Task: estimate the HSEsol result for Mg₂PoTe in #122.
Answer: calculated band-gap energy 2.46 eV

Task: estimate the r2SCAN result for NbMo3O11 in Cm.
Answer: ρ 4.45 g/cc, energy relative to the most stable decomposition products 23 meV/atom, cohesive energy 5.90 eV/atom and DOS(E_F) 0.19 per eV per atom

Task: estimate the HSE06 result for BaLaH₅ in #109.
Answer: calculated lowest direct bandgap 2.53 eV

Q: What does r2SCAN give for Ni₃Zn₂Al in #123?
A: The net spin moment is 0.00 Bohr magnetons per atom.

Q: What does r2SCAN give for LuAl(BO3)2 in R-3?
A: The net spin moment is 0.00 Bohr magnetons per atom.

Q: What does r2SCAN+D4 give for Li₅BiS₄ in #166?
A: The ρ is 3.42 g/cc.

Task: estimate the r2SCAN result for Rb₄BaS₃ in #44.
Answer: E_f -1.43 eV/atom

Q: What does HSE06 give for Ba₂CdSb₂ in #36?
A: The volume per atom is 38.4 Å³/atom.

Q: What does r2SCAN+U give for Na2MnF5 in C2/c?
A: The volume per atom is 13.3 Å³/atom.

Task: estimate the HSE06 result for TlAuF₄ in #83.
Answer: calculated band-gap energy 2.42 eV

Task: estimate the r2SCAN result for ordered Ni₃Ga₀.₅Al₀.₅ in #123.
Answer: ρ 8.45 g/cc, energy relative to the most stable decomposition products 0 meV/atom, cohesive energy 4.65 eV/atom and DOS(E_F) 0.51 per eV per atom

Task: estimate the r2SCAN result for RbLuO₂ in #166.
Answer: calculated lowest direct bandgap 4.09 eV

Q: What does r2SCAN+U give for orthorhombic perovskite CaVO₃?
A: The net spin moment is 0.00 Bohr magnetons per atom.

Task: estimate the RPBE result for Sc₃Pt₂ in #148 (compare: structure).
Answer: V_RPBE 20.97 Å³/atom and RPBE formation energy -1.027 eV/atom

Task: estimate the r2SCAN result for MnFeAs in #62.
Answer: E_f -0.22 eV/atom

Task: estimate the HSEsol result for PbP₂O₆ in #162.
Answer: net spin moment 0.00 Bohr magnetons per atom

Q: What does r2SCAN+U give for MnAsO₄ in #14?
A: The maximum on-site magnetic moment is 3.33 μB, the J_s is 0.00 T and the E(lowest non-FM order) − E(FM) is -2 meV per magnetic atom.

Q: What does r2SCAN give for Be₂BrF₃ in #46?
A: The net spin moment is 0.00 Bohr magnetons per atom.

Q: What does r2SCAN give for K₅CuSb₂ in #194?
A: The E_f is -0.49 eV/atom.

Task: estimate the r2SCAN result for Li₇Pt₂ in #164.
Answer: net spin moment 0.00 Bohr magnetons per atom

Task: estimate the HSE06 result for ordered Bi₂Se₁.₅S₁.₅ in #31.
Answer: calculated lowest direct bandgap 1.77 eV

Q: What does PBE force theorem, mean field give for MnTe in #129 (transition: Néel)?
A: The Néel temperature in the mean-field approximation (force theorem) is 1053 K.

Task: estimate the HSE06 result for Rb2PtO2 in Immm.
Answer: volume per atom 18.3 Å³/atom

Q: What does rev-vdW-DF2 give for TlBiSeI₂ in #11?
A: The volume per atom is 37.5 Å³/atom.